First-principles data

At the LAK on r2SCAN geometries level, an O atom (bonded to 2 In and 1 Ga; 3.07 Å from the defect) at an O vacancy (charge +2; the missing O was bonded to 2 In, 1 Ga and 1 Zn; nearest metals Zn at 2.5 Å, In at 2.5 Å, Ga at 2.7 Å, In at 2.8 Å and Zn at 3.1 Å) in non-crystalline InGaZnO4 (remark: such values missed their lab check; a learned potential made the glass) shows a quadrupole coupling C_Q of ¹⁷O of 5.74 MHz.

According to DFT (r2SCAN), a single vacancy (VW) in tungsten in Im-3m (remark: the same calculation in PBEsol missed its lab check) has a relaxation volume of -5.8 Å³, a slope of the formation energy with tensile biaxial strain in the (110) plane of 137 meV/% and a slope of the formation energy with tensile strain under uniaxial stress along [100] of 54 meV/%.

According to harmonic transition-state theory on r2SCAN+rVV10//rev-vdW-DF2, the elementary step CHCHCHCHC* + * → CCHCHCHC* + H* on Ru(10-11) (remark: the same calculation in rev-vdW-DF2 missed its lab check on barriers) has a log10 of the forward rate constant in s⁻¹ (200 °C) of 10.0, a log10 of the forward rate constant in s⁻¹ (300 °C) of 10.6, a log10 of the forward rate constant in s⁻¹ (400 °C) of 11.1 and a log10 of the backward rate constant in s⁻¹ (300 °C, per site at unit coverages) of 6.6.

At the hybrid DFT (HSE06) level, a near-interface Si vacancy in SiO2/Si(110) (6.7 Å deep on the Si side of interface 1, 4 Si bonds at the site) (remark: one site in one model; one charge is only metastable; a nearby site is lower; a lower state of another sort isn't counted; this method missed its lab check) shows a transition level above valence band of Si (+2/+1) of -0.25 eV, a transition level below conduction band of Si (+2/+1) of 1.38 eV, a transition level above valence band of amorphous SiO2 (+2/+1) of 3.30 eV and a transition level below conduction band of amorphous SiO2 (+2/+1) of 4.17 eV.

According to hybrid DFT (HSE06), a Si atom (bonded to 4 C at 1.88 to 1.89 Å; 5.8 Å into the 4H-SiC from the interface at the Si face (0001) of 4H-SiC) in a stack of Al2O3 on 4H-SiC(0001) (remark: one small model of the interface) has an intrinsic-atomic-orbital (IAO) charge of Si (ground state) of 1.07 e.

At the vdW-DF2 level, SiH4 adsorbed on a bare NiAl(110) slab (not dissociated, surface concentration 1.08E14 cm-2) (remark: the same calculation in r2SCAN+rVV10 missed its lab check; partly dissociated, with a bond stretched by over 18%) shows an adsorption energy (negative if bound) of 0.21 eV.

At the ωB97M-V//ωB97X-D3(BJ) level, Cl⁻ formation from gaseous Ta(CF3)Cl4 by electron-induced ion-pair dissociation, leaving a rearranged Ta(CF3)Cl3⁺ fragment (remark: not checked against measurements) shows a thermochemical threshold energy at 0 K of 6.84 eV.

According to harmonic transition-state theory on rev-vdW-DF2, the surface reaction AlH(CH3)2* + TiBr4* → AlH(CH3)2Br* + TiBr3* on the Al-terminated γ-TiAl(110) surface (remark: this method missed its lab check on barriers; the barrier may be too low, as DFT didn't follow the whole path) has a log10 of the forward rate constant in s⁻¹ (200 °C, per site at unit coverages) of -2.1, a log10 of the forward rate constant in s⁻¹ (300 °C, per site at unit coverages) of 0.5 and a log10 of the forward rate constant in s⁻¹ (400 °C, per site at unit coverages) of 2.3.

At the hybrid DFT (HSE06) level, wurtzite GaN containing 33.3 at.% ytterbium relative to total cations (zero stress, one Ga32Yb16N48 special quasirandom structure (SQS)) (remark: the same calculation in r2SCAN+rVV10 missed its lab check) shows an optical permittivity perpendicular to c of 5.44 and an optical permittivity along c of 5.55.

According to DFT-PBEsol, wurtzite AlN containing 33.3 at.% scandium relative to total cations (film orientation (0001), +2% biaxial strain, Al32Sc16N48 simulation cell, one quasi-random structure) (remark: not checked against measurements) has a static permittivity perpendicular to c (at fixed strain) of 10.26 and a static permittivity along c (at fixed strain) of 16.49.

At the r2SCAN+rVV10 level, an O atom (bonded to C, and to Mo of the surface) of intact adsorbed tricarbonyl(1,3-cyclohexadiene)ruthenium on O-covered Mo(110) (0.50 ML, threefold sites, 2×1) (areal coverage of 0.89 per square nanometer) (remark: at best metastable, as a reacted form is lower) shows a bond length O-C of 1.23 Å, a bond length O-Mo (to the surface) of 2.23 Å and a height above the adsorbate-free surface's top heavy atom of 1.1 Å.

According to r2SCAN+rVV10, CaTiO3 (perovskite, 8 f.u.) with Ga-for-Ti substitution (×1) and interstitial H (×1) (zero-stress geometry in P1, lowest-energy atomic arrangement found, axes chosen so that a_pc ≤ b_pc ≤ c_pc) (remark: not checked against measurements) has a lattice constant a of 3.809 Å, a lattice constant b of 3.816 Å, a lattice constant c of 3.827 Å, a volume per formula unit of 55.61 Å³, a mean bond angle at the anions that join octahedra of 153.4 degrees and a largest deviation of a cell angle from 90° of 1.3 degrees.

According to optB88-vdW//rev-vdW-DF2, the reaction CHCHCHC* → CHCHC* + CH* on Si-terminated ZrSi2(021) (axes c < a < b) (remark: the same calculation in rev-vdW-DF2 missed its lab check) has an activation barrier from the adsorbed reactant of 1.23 eV.

According to DFT (r2SCAN), an O atom (bonded to 2 Ga and 1 Zn; 2.50 Å from the defect) at interstitial H (charge -1; as a hydroxyl; nearest metals Zn at 2.4 Å, Zn at 2.4 Å, Zn at 2.4 Å, Ga at 2.9 Å and Zn at 2.9 Å) in amorphous Ga-Zn oxide (Ga:Zn = 1:5) (remark: not checked against measurements; a learned potential made the glass; metals trap two of the electrons, and in HSE06 such forms are almost never as stable as charge +1; without the cell's charged background, about 0.2 eV higher per unit of positive charge; with the core hole its sign may differ) has an initial-state O 1s binding-energy shift (relative to its element's mean in the defect-free film) of 0.35 eV and an initial-state O 1s binding-energy shift (relative to the same atom without the defect) of 0.16 eV.

According to r2SCAN+rVV10, HF on an AlN(10-10) slab terminated by one OH per top Al atom and one H per top N atom (not dissociated, surface concentration 1.08E14 cm-2) (remark: the surface is metastable, as it has a lower form) has a net Bader charge on the adsorbate of -0.08 e and a vacuum level shift on adsorption of 0.34 eV.

According to DFT (r2SCAN), an N dangling bond (backed by three Si) near the interface of Si3N4 on Si(111) (5.2 Å into the amorphous Si3N4 from interface 1, total charge 0, reaction: N• + H2 → N-H + H) (remark: one path at one site in one model; not checked against measurements) has a reverse barrier of 0.18 eV.

At the rev-vdW-DF2//r2SCAN+rVV10 level, the reaction O-H* + Ru(EtCp)2 → O-Ru(EtCp)* + EtCpH (Ru(EtCp)2 = bis(ethylcyclopentadienyl)ruthenium) at a full inhibitor layer of butanal (bound by butanal + H* → C4H9O*; 3.0 per nm²), less one molecule per cell, on hydroxylated monoclinic ZrO2(-111), with 4.5 bridging OH per nm² (1.33 nm² cell) (remark: not checked against measurements; an unconfirmed saddle) shows a transition-state energy (relative to the separated reactants) of 1.41 eV, an activation barrier (from the adsorbed state) of 2.35 eV and a shift of the transition-state energy by the inhibitor (inhibited less uninhibited surface, each at its best site) of 0.52 eV.

At the r2SCAN + T-matrix and Boltzmann transport level, O replacing N (ON) in wurtzite gallium nitride (+1 charge state, 1 × 10²⁰ defects per cm³, excluding phonon scattering by free carriers) (remark: this method missed its lab check on dopants that give free carriers; the defect's scattering is probably a little low) shows a mean phonon-defect scattering rate from the force-constant change alone (1 THz) of 0.0048 ns⁻¹, a mean phonon-defect scattering rate from the force-constant change alone (1.5 THz) of 0.028 ns⁻¹, a mean phonon-defect scattering rate from the force-constant change alone (2 THz) of 0.10 ns⁻¹, a mean phonon-defect scattering rate from the force-constant change alone (3 THz) of 0.82 ns⁻¹, a mean phonon-defect scattering rate from the force-constant change alone (4 THz) of 7.4 ns⁻¹ and a mean phonon-defect scattering rate from the force-constant change alone (6 THz) of 17 ns⁻¹.

At the HSE06 on r2SCAN geometries level, an O atom (bonded to 2 Ga and 1 Zn; 2.88 Å from the defect) at an O vacancy holding two H (charge +2; as one H on metal and a hydroxyl; the missing O was bonded to 1 In, 1 Ga and 1 Zn; nearest metals Ga at 2.1 Å, Zn at 2.5 Å, In at 2.7 Å, Zn at 3.3 Å and Ga at 3.5 Å) in amorphous In-Ga-Zn-O (In:Ga:Zn = 1:3:6) (remark: such values missed their lab check; a learned potential made the glass) shows a quadrupole coupling C_Q of ¹⁷O of 5.31 MHz.

According to transition-state theory on RPBE//r2SCAN+rVV10, the reaction OH* + aniline → NHPh* + H2O (surface group's replacement) on SiO2(101) surface (α-cristobalite) bearing 4.9 OH/nm² as single silanols (surface supercell of 1.63 nm²) (remark: not checked against measurements) has a log10 of the rate of crossing the barrier in s⁻¹ (from the gas at 1 Torr, per free site, 100 °C) of -25.9, a log10 of the rate of crossing the barrier in s⁻¹ (from the gas at 1 Torr, per free site, 200 °C) of -20.5, a log10 of the rate of crossing the barrier in s⁻¹ (from the gas at 1 Torr, per free site, 300 °C) of -17.0 and a log10 of the rate of crossing the barrier in s⁻¹ (from the gas at 1 Torr, per free site, 400 °C) of -14.5.

At the transition-state theory on rev-vdW-DF2//r2SCAN+rVV10 level, the reaction O-H* + BuCHCH2 → O-(BuCHCH2·H)* (BuCHCH2 = 1-hexene) on amorphous HfO2 with 6.7 OH per nm² (1.19 nm² cell, gas at 10 Pa) (remark: this method missed its lab check on sticking probabilities; includes a surface proton's move; one patch of a glass that a learned potential made; the product can fall back, so it assumes a further step that takes 1 s) shows a log10 of the net rate per site in s⁻¹, ignoring competing reactions (150 °C) of -12.3, a log10 of the net rate per site in s⁻¹, ignoring competing reactions (250 °C) of -10.9, a log10 of the net rate per site in s⁻¹, ignoring competing reactions (350 °C) of -11.4 and a log10 of the net rate per site in s⁻¹, ignoring competing reactions (450 °C) of -12.0.

At the a collision-limit estimate on ωB97M-V//PBE0-D3(BJ) level, the gas-phase reaction Y(tBu)3 → Y(tBu)2 + tBu (remark: not checked against measurements) shows a log10 of an upper bound on the high-pressure rate constant in s⁻¹ (200 °C) of -6.9, a log10 of an upper bound on the high-pressure rate constant in s⁻¹ (300 °C) of -2.2 and a log10 of an upper bound on the high-pressure rate constant in s⁻¹ (400 °C) of 1.2.

At the PBE0-D3(BJ)//ωB97X-D3(BJ) level, the gas-phase ion-pair formation e⁻ + WO2Cl2 → WO2Cl⁺ + Cl⁻ + e⁻ (remark: not checked against measurements) shows a thermochemical threshold energy at 0 K of 10.57 eV.

According to r2SCAN+rVV10//rev-vdW-DF2, atomic H adlayer on Al-terminated θ-CuAl2(001) (A = 1.46 nm²) (remark: not checked against measurements) has a mean formation energy per adsorbate (21.9 per nm², against H2(g)) of -0.07 eV.